CaInBi₄ (space group Cmcm, #63) was studied in r2SCAN+rVV10, where its ρ × λ (worst axis) equals 17.3 ×10⁻¹⁶ Ω m².